DFT results

KNaMg2Bi2 (P4mm) | hybrid DFT (HSE06) | bulk modulus 22 GPa
Sn5Ge2Pb3 (No. 44) | MACE-MPA-0 (machine-learned potential) | bulk modulus 33 GPa
Cr3WSi8 (No. 21) | SevenNet-l3i5 (machine-learned potential) | bulk modulus 166 GPa
CdIn2SiO6 (No. 148) | PET-OMAD-S (machine-learned potential) | bulk modulus 156 GPa
calcium zirconium oxide (No. 161) | SevenNet-0+D3(BJ) (machine-learned potential) | bulk modulus 146 GPa; vs experiment: CaZrO3 (GdFeO3-type perovskite, Pnma): bulk modulus = 154 GPa (isothermal, from high-pressure compression)
Co2Al3Si (Pn-3m) | DFT (PBEsol) | bulk modulus 140 GPa
V2MoRu (P4/mmm) | MACE-MPA-0 (machine-learned potential) | bulk modulus 265 GPa
Sr2La2O2Te3 (C2/m) | SevenNet-l3i5 (machine-learned potential) | bulk modulus 37 GPa
Ba2MgS2BrCl (No. 107) | SevenNet-0 (machine-learned potential) | bulk modulus 33 GPa
LiTiPdGa (No. 216) | DFT (PBEsol) | bulk modulus 131 GPa
As4O5 (No. 11) | rVV10 | bulk modulus 16 GPa
Ag2Sb (No. 225) | DFT (PBEsol) | bulk modulus 75 GPa
CuCoP (No. 216) | MACE-MPA-0 (machine-learned potential) | bulk modulus 171 GPa
Na4ZnAs2 (No. 166) | DFT (PBEsol) | bulk modulus 23 GPa
Fe (Fm-3m), at 5 GPa | DFT (PBEsol) (remark: doubtful) | bulk modulus 343 GPa; vs experiment: Fe (Im-3m) at ambient pressure: bulk modulus = 170 GPa (293 K)
NbRu3B (No. 221) | DFT (PBEsol) | bulk modulus 288 GPa